Computed values

Q: What does PBE0@PBE give for the neutral point defect Va(O) (next to 2 Ge and 1 Sn) in ordered Sn₀.₅Ge₀.₅O₂ (Cmmm) (24-atom simulation cell)?
A: The theoretical widest DOS gap near the Fermi level E_F is 3.365 eV and the theoretical occupied-unoccupied gap is 3.365 eV.

Task: estimate the HSE06@PBE result for NaLiNb₂O₆ (R3).
Answer: theoretical widest DOS gap near the Fermi level E_F 5.069 eV and theoretical occupied-unoccupied gap 5.069 eV

Q: What does PBE0@PBE give for Cd₃HgZn₂S₆ (Cm)?
A: The theoretical widest DOS gap near the Fermi level E_F is 2.733 eV and the theoretical occupied-unoccupied gap is 2.733 eV.

Task: estimate the r2SCAN result for the point defect As(P) in zincblende aluminum phosphide (1 out of 27).
Answer: theoretical widest DOS gap near the Fermi level E_F 1.941 eV and theoretical occupied-unoccupied gap 1.941 eV
As measured, undoped AlP (F-43m) has a band gap of 2.45 eV (300 K, indirect).

Task: estimate the HSE06@PBE result for the point defect N(O) (site 2 of 4) in K₅NaSb₂O₈ (P2) (dopant: N, 12.5%) (remark: doubtful).
Answer: theoretical widest DOS gap near the Fermi level E_F 2.661 eV

Task: estimate the rev-vdW-DF2 result for a neutral Si interstitial in BaSi6N8O (Imm2) (32-atom cell).
Answer: theoretical widest DOS gap near the Fermi level E_F 1.106 eV and theoretical occupied-unoccupied gap 1.106 eV

Q: What does HSE06 give for wurtzite ZnSe (P63mc) (under +2% of biaxial strain in the (0001) plane)?
A: The theoretical widest DOS gap near the Fermi level E_F is 2.505 eV and the theoretical occupied-unoccupied gap is 2.505 eV.
Measurements on unstrained ZnSe (wurtzite, P63mc) find a band gap of 2.8 eV (300 K, direct).

Task: estimate the r2SCAN result for the neutral point defect Gaᵢ in ordered In₀.₂Ga₀.₈N (I-4) (30-atom simulation cell).
Answer: theoretical widest DOS gap near the Fermi level E_F 0.663 eV and theoretical occupied-unoccupied gap 0.160 eV
Experimentally, In0.2Ga0.8N (alloy, P63mc) has a band gap of 2.4 eV (film, 298 K, n-type, corrected for Fermi energy using interpolated electron mass, resonant Raman scattering).

Q: What does PBEsol give for Mg₂AsI (P3m1) (with -0.75% equibiaxial strain parallel to (0001) in the ordered crystal's frame)?
A: The theoretical widest DOS gap near the Fermi level E_F is 0.772 eV and the theoretical occupied-unoccupied gap is 0.772 eV.

Task: estimate the PBE result for the neutral point defect Va(In) (4-fold site) in BaSrIn₂O₅ (Cc) (36-atom simulation cell) (remark: doubtful: the moment doesn't fit the electron count, so bands are partly filled on this k-mesh).
Answer: theoretical widest DOS gap near the Fermi level E_F 1.222 eV and theoretical occupied-unoccupied gap 0.000 eV

Q: What does revPBE give for In₄Al₂As₅Sb (Cm)?
A: The theoretical widest DOS gap near the Fermi level E_F is 0.349 eV and the theoretical occupied-unoccupied gap is 0.349 eV.

Task: estimate the HSE03 result for a neutral O interstitial in Th2SiGeO8 (I-4m2) (48-atom cell).
Answer: theoretical widest DOS gap near the Fermi level E_F 5.991 eV and theoretical occupied-unoccupied gap 5.991 eV